Simulation summary

α-quartz SiO2 in P3221, interstitial B, net spin 0 μB at charge -1 and 1 μB at charge -2, in a metastable form at charge -2 | r2SCAN meta-GGA (remark: such energies were too low in their lab check) | E_abs for electron photoemission to the conduction band from q = -2 (vertical) 1.30 eV | vertical transition energy for radiative hole capture, initial charge state -2 5.30 eV
wurtzite GaN in P63mc, Ta on Ga's site, charge +1, spin 1/2, about Cs symmetry, nucleus: Ga with 4 N at 1.94 to 1.98 Å, 3.31 Å from the atom with the most spin | HSE06 hybrid DFT (remark: the isotropic part lacks core polarization) | Fermi contact term for ⁶⁹Ga 132 MHz | axial hyperfine coupling constant b of ⁶⁹Ga (with A∥ = a + 2b) 5.86 MHz